Computed values

Within HISS, GeSiS4 (I-4) is found to have a theoretical bandgap energy Eg from HISS of 4.10 eV and a theoretical excess of the smallest direct bandgap over the fundamental bandgap at the HISS level of 0.24 eV.
CuPdS₂ (C2/m, #12) was studied in r2SCAN, where its atomic volume equals 17.6 Å³/atom.
Within r2SCAN, Zn2MnO4 (Pbam) is found to have a bulk modulus B of 155 GPa.
1T-HfTe2 (P-3m1) was studied in r2SCAN+rVV10, where its modulus of rigidity (G) equals 21 GPa and its E-modulus equals 50 GPa.
Within r2SCAN, NbCuGe (P4/nmm, #129) is found to have a net magnetization of 0.00 μ_B/atom.
the (101̄2) Sc₅Pd₃ surface (P6₃/mcm, #193) was studied in r2SCAN, where its E_vac − EF equals 3.42 eV.
Within r2SCAN, the (011̄5) Gd₂Ni₃Si surface (R3̄m, #166) (slab: large) is found to have an Ead of H using r²SCAN of -0.80 eV, an energy of adsorption of CH₃ (r²SCAN meta-GGA) of -0.09 eV and a ΔE(H*) − ΔE(CH₃*) computed with r2SCAN of -0.71 eV.
Zr3Mn4Si4 (Immm) was studied in r2SCAN, where its atomic volume equals 15.6 Å³/atom.
Within r2SCAN, Y₂Ni₁₂Si₇ (P6̄, #174) is found to have an atomic volume of 12.6 Å³/atom.
the (110) BaGaN surface (C2/m, #12) was studied in r2SCAN, where its E_vac − EF equals 1.89 eV.
Within r2SCAN, SrPd₆Sb₄ (P6̄m2, #187) is found to have a heat of formation of -0.58 eV per atom.
Within r2SCAN, Ti₂Ge (Pnma, #62) is found to have a bulk modulus B of 130 GPa.
Within r2SCAN, the (310) Zr₄CoPd surface (I422, #97) is found to have an E_vac − EF of 3.66 eV.
Within r2SCAN, the (132) surface of Y3IrO (Cmcm) is found to have an E_vac − EF of 2.95 eV.
Within r2SCAN, Sc₂HfN₂ (R3̄m, #166) is found to have a modulus of rigidity (G) of 69 GPa and an E-modulus of 178 GPa.
defect chalcopyrite HgAl₂Te₄ was studied in r2SCAN, where its ρ equals 5.50 g/cm^3, its energy relative to competing phases equals -22 meV/atom and its cohesive energy Ec equals 2.87 eV per atom. Experiment gives HgAl2Te4 (I-4) a density of 5.81 g/cm³ (defect chalcopyrite, structure assignment uncertain).
Within r2SCAN, ordered Au₃Cd₀.₅Zn₁.₅ (P2₁/m, #11) is found to have a bulk modulus B of 128 GPa.
The (100) surface of SrPd6HgBi4 (P-1) was studied in r2SCAN, where its E_vac − EF equals 4.01 eV.
Within r2SCAN, LaGa₂ (P6/mmm, #191) is found to have a modulus of rigidity (G) of 58 GPa and an E-modulus of 137 GPa.
A neutral nitrogen-site vacancy in Ta₃Cr₃N (Fd3̄m, #227) was studied in r2SCAN, where its vacancy-induced change in total magnetic moment equals -0.88 μB.
PbTiO₄ (I4₁md, #109) was studied in r2SCAN+rVV10, where its ρ equals 7.33 g/cm^3, its energy relative to competing phases equals 73 meV/atom and its cohesive energy Ec equals 5.37 eV per atom.
Within r2SCAN+U, RaMo(PO₄)₂ (P1̄, #2) is found to have a modulus of rigidity (G) of 36 GPa and an E-modulus of 91 GPa.
the (0001) Ti₄ZnN₂ surface (R3̄m, #166) was studied in r2SCAN, where its γ_surf equals 1.91 J m⁻².
Cu₃AsSe₃S (Cm, #8) was studied in r2SCAN, where its atomic volume equals 20.5 Å³/atom.